{"formula": "KGaSSe", "sg": "C2/m", "xc": "rVV10", "remark": "without LO-TO splitting", "highest zone-center phonon frequency [cm⁻¹]": 316}
{"formula": "Ta2Te", "sg": "P4/nmm", "xc": "rVV10", "remark": "without LO-TO splitting", "highest zone-center phonon frequency [cm⁻¹]": 176}